DFT results

With Boltzmann equation in PET-OMat, on a structure that the potential relaxed and DFT didn't, we obtain for GdYO3 (R-3) (temperature: 300) a wave-like tunneling fraction of κ$_L$ at 300 K from the Boltzmann transport equation with a machine learning potential of 4.27 %, a τ$_{4ph}$⁻¹/τ$_{tot}$⁻¹ for heat-carrying phonons at T = 300 K (machine-learned potential, Boltzmann equation) of 3.3 %, a mean free path above which phonons carry half of the heat at 300 K (Boltzmann transport, machine-learned potential) of 76.0 nm, a lattice thermal conductivity κ$_a$ at 300 K (Boltzmann transport, ML potential) of 7.97 W/(m·K), a lattice thermal conductivity along the b axis at 300 K from the Boltzmann transport equation with a machine-learning potential of 7.97 W/(m·K) and a c-axis lattice thermal conductivity at 300 K from the Boltzmann transport equation with a machine-learned potential of 7.30 W/(m·K).
Calculations on LiY$_3$MgAs$_4$ (R3m, #160) (temperature: 300) with Boltzmann equation in PET-MAD, on a structure that the potential relaxed and DFT didn't yield a wave-like tunneling fraction of κ$_L$ at 300 K from the Boltzmann transport equation with a machine learning potential of 1.52 %, a τ$_{4ph}$⁻¹/τ$_{tot}$⁻¹ for heat-carrying phonons at T = 300 K (machine-learned potential, Boltzmann equation) of 9.7 %, a mean free path above which phonons carry half of the heat at 300 K (Boltzmann transport, machine-learned potential) of 35.6 nm, a lattice thermal conductivity κ$_a$ at 300 K (Boltzmann transport, ML potential) of 9.18 W/(m·K), a lattice thermal conductivity along the b axis at 300 K from the Boltzmann transport equation with a machine-learning potential of 9.18 W/(m·K) and a c-axis lattice thermal conductivity at 300 K from the Boltzmann transport equation with a machine-learned potential of 6.58 W/(m·K).
With Boltzmann equation in PET-OMat, on a structure that the potential relaxed and DFT didn't, we obtain for EuTa$_2$WSe$_3$S$_3$ (P-62m, #189) (temperature: 300) a wave-like tunneling fraction of κ$_L$ at 300 K from the Boltzmann transport equation with a machine learning potential of 1.26 %, a τ$_{4ph}$⁻¹/τ$_{tot}$⁻¹ for heat-carrying phonons at T = 300 K (machine-learned potential, Boltzmann equation) of 5.2 %, a mean free path above which phonons carry half of the heat at 300 K (Boltzmann transport, machine-learned potential) of 41.6 nm, a lattice thermal conductivity κ$_a$ at 300 K (Boltzmann transport, ML potential) of 7.63 W/(m·K), a lattice thermal conductivity along the b axis at 300 K from the Boltzmann transport equation with a machine-learning potential of 7.63 W/(m·K) and a c-axis lattice thermal conductivity at 300 K from the Boltzmann transport equation with a machine-learned potential of 1.92 W/(m·K).
With Boltzmann equation in PET-MAD, on a structure that the potential relaxed and DFT didn't, we obtain for NiO$_2$ (Fd-3m, #227) (temperature: 300) a wave-like tunneling fraction of κ$_L$ at 300 K from the Boltzmann transport equation with a machine learning potential of 0.66 %, a τ$_{4ph}$⁻¹/τ$_{tot}$⁻¹ for heat-carrying phonons at T = 300 K (machine-learned potential, Boltzmann equation) of 2.5 %, a mean free path above which phonons carry half of the heat at 300 K (Boltzmann transport, machine-learned potential) of 222.8 nm, a lattice thermal conductivity κ$_a$ at 300 K (Boltzmann transport, ML potential) of 97.39 W/(m·K), a lattice thermal conductivity along the b axis at 300 K from the Boltzmann transport equation with a machine-learning potential of 97.39 W/(m·K) and a c-axis lattice thermal conductivity at 300 K from the Boltzmann transport equation with a machine-learned potential of 97.39 W/(m·K).
With Boltzmann equation in PET-MAD, on a structure that the potential relaxed and DFT didn't, we obtain for Mg$_2$ScNbO$_6$ (R3, #146) (temperature: 300) a wave-like tunneling fraction of κ$_L$ at 300 K from the Boltzmann transport equation with a machine learning potential of 6.00 %, a mean free path above which phonons carry half of the heat at 300 K (Boltzmann transport, machine-learned potential) of 34.3 nm, a lattice thermal conductivity κ$_a$ at 300 K (Boltzmann transport, ML potential) of 7.71 W/(m·K), a lattice thermal conductivity along the b axis at 300 K from the Boltzmann transport equation with a machine-learning potential of 7.71 W/(m·K) and a c-axis lattice thermal conductivity at 300 K from the Boltzmann transport equation with a machine-learned potential of 7.18 W/(m·K).
With Boltzmann equation in PET-MAD, on a structure that the potential relaxed and DFT didn't, we obtain for KScO$_2$ (R-3m, #166) (temperature: 300) a wave-like tunneling fraction of κ$_L$ at 300 K from the Boltzmann transport equation with a machine learning potential of 2.45 %, a τ$_{4ph}$⁻¹/τ$_{tot}$⁻¹ for heat-carrying phonons at T = 300 K (machine-learned potential, Boltzmann equation) of 10.6 %, a mean free path above which phonons carry half of the heat at 300 K (Boltzmann transport, machine-learned potential) of 15.9 nm, a lattice thermal conductivity κ$_a$ at 300 K (Boltzmann transport, ML potential) of 10.34 W/(m·K), a lattice thermal conductivity along the b axis at 300 K from the Boltzmann transport equation with a machine-learning potential of 10.34 W/(m·K) and a c-axis lattice thermal conductivity at 300 K from the Boltzmann transport equation with a machine-learned potential of 7.19 W/(m·K).
With Boltzmann equation in PET-MAD, on a structure that the potential relaxed and DFT didn't, we obtain for CsCuSiTe$_3$ (P2$_1$3, #198) (temperature: 300) a wave-like tunneling fraction of κ$_L$ at 300 K from the Boltzmann transport equation with a machine learning potential of 45.69 %, a τ$_{4ph}$⁻¹/τ$_{tot}$⁻¹ for heat-carrying phonons at T = 300 K (machine-learned potential, Boltzmann equation) of 4.9 %, a mean free path above which phonons carry half of the heat at 300 K (Boltzmann transport, machine-learned potential) of 20.6 nm, a lattice thermal conductivity κ$_a$ at 300 K (Boltzmann transport, ML potential) of 0.26 W/(m·K), a lattice thermal conductivity along the b axis at 300 K from the Boltzmann transport equation with a machine-learning potential of 0.26 W/(m·K) and a c-axis lattice thermal conductivity at 300 K from the Boltzmann transport equation with a machine-learned potential of 0.26 W/(m·K).
With Boltzmann equation in PET-MAD, on a structure that the potential relaxed and DFT didn't, we obtain for AgAlTe$_2$ (I-42d, #122) (temperature: 300) a wave-like tunneling fraction of κ$_L$ at 300 K from the Boltzmann transport equation with a machine learning potential of 3.25 %, a τ$_{4ph}$⁻¹/τ$_{tot}$⁻¹ for heat-carrying phonons at T = 300 K (machine-learned potential, Boltzmann equation) of 21.6 %, a mean free path above which phonons carry half of the heat at 300 K (Boltzmann transport, machine-learned potential) of 94.3 nm, a lattice thermal conductivity κ$_a$ at 300 K (Boltzmann transport, ML potential) of 2.44 W/(m·K), a lattice thermal conductivity along the b axis at 300 K from the Boltzmann transport equation with a machine-learning potential of 2.44 W/(m·K) and a c-axis lattice thermal conductivity at 300 K from the Boltzmann transport equation with a machine-learned potential of 2.29 W/(m·K).
With Boltzmann equation in PET-MAD, on a structure that the potential relaxed and DFT didn't, we obtain for YCu$_2$ScO$_4$ (P-3m1, #164) (temperature: 300) a wave-like tunneling fraction of κ$_L$ at 300 K from the Boltzmann transport equation with a machine learning potential of 2.13 %, a τ$_{4ph}$⁻¹/τ$_{tot}$⁻¹ for heat-carrying phonons at T = 300 K (machine-learned potential, Boltzmann equation) of 7.2 %, a mean free path above which phonons carry half of the heat at 300 K (Boltzmann transport, machine-learned potential) of 75.7 nm, a lattice thermal conductivity κ$_a$ at 300 K (Boltzmann transport, ML potential) of 11.35 W/(m·K), a lattice thermal conductivity along the b axis at 300 K from the Boltzmann transport equation with a machine-learning potential of 11.35 W/(m·K) and a c-axis lattice thermal conductivity at 300 K from the Boltzmann transport equation with a machine-learned potential of 13.69 W/(m·K).
Calculations on ordered AuIn$_{0.5}$Al$_{0.5}$Te$_2$ (I222, #23) (temperature: 300) with Boltzmann equation in PET-MAD, on a structure that the potential relaxed and DFT didn't yield a wave-like tunneling fraction of κ$_L$ at 300 K from the Boltzmann transport equation with a machine learning potential of 4.37 %, a τ$_{4ph}$⁻¹/τ$_{tot}$⁻¹ for heat-carrying phonons at T = 300 K (machine-learned potential, Boltzmann equation) of 17.0 %, a mean free path above which phonons carry half of the heat at 300 K (Boltzmann transport, machine-learned potential) of 23.1 nm, a lattice thermal conductivity κ$_a$ at 300 K (Boltzmann transport, ML potential) of 1.42 W/(m·K), a lattice thermal conductivity along the b axis at 300 K from the Boltzmann transport equation with a machine-learning potential of 0.33 W/(m·K) and a c-axis lattice thermal conductivity at 300 K from the Boltzmann transport equation with a machine-learned potential of 1.36 W/(m·K).
With Boltzmann equation in PET-MAD, on a structure that the potential relaxed and DFT didn't, we obtain for KHgAuSnTe$_4$ (C2, #5) (temperature: 300) a wave-like tunneling fraction of κ$_L$ at 300 K from the Boltzmann transport equation with a machine learning potential of 18.25 %, a τ$_{4ph}$⁻¹/τ$_{tot}$⁻¹ for heat-carrying phonons at T = 300 K (machine-learned potential, Boltzmann equation) of 19.0 %, a mean free path above which phonons carry half of the heat at 300 K (Boltzmann transport, machine-learned potential) of 13.3 nm, a lattice thermal conductivity κ$_a$ at 300 K (Boltzmann transport, ML potential) of 0.63 W/(m·K), a lattice thermal conductivity along the b axis at 300 K from the Boltzmann transport equation with a machine-learning potential of 0.28 W/(m·K) and a c-axis lattice thermal conductivity at 300 K from the Boltzmann transport equation with a machine-learned potential of 0.24 W/(m·K).
With Boltzmann equation in PET-OMat, on a structure that the potential relaxed and DFT didn't, we obtain for CaYbBe4As4 (P-3m1) (temperature: 300, grain: 50) a wave-like tunneling fraction of κ$_L$ at 300 K from the Boltzmann transport equation with a machine learning potential of 1.46 %, a τ$_{4ph}$⁻¹/τ$_{tot}$⁻¹ for heat-carrying phonons at T = 300 K (machine-learned potential, Boltzmann equation) of 10.4 %, a mean free path above which phonons carry half of the heat at 300 K (Boltzmann transport, machine-learned potential) of 38.0 nm, a lattice thermal conductivity κ$_a$ at 300 K (Boltzmann transport, ML potential) of 12.12 W/(m·K), a lattice thermal conductivity along the b axis at 300 K from the Boltzmann transport equation with a machine-learning potential of 12.12 W/(m·K) and a c-axis lattice thermal conductivity at 300 K from the Boltzmann transport equation with a machine-learned potential of 2.96 W/(m·K).